Simulation summary

## reaction of WCl<sub>4</sub>I<sub>2</sub> with HI to form WCl<sub>3</sub>I<sub>3</sub> and HCl in the gas phase
ωB97X-D3(BJ) results
length of the new tungsten–iodine bond in the first reaction product: 2.70 Å
Mayer bond order (MBO) of the newly formed W–I bond in the first product: 1.08
Hirshfeld partial charge on the W atom of the first product: 0.42 e
r_H–Cl (new bond in product 2): 1.28 Å
H-Cl Mayer BO (bond formed, product 2): 0.99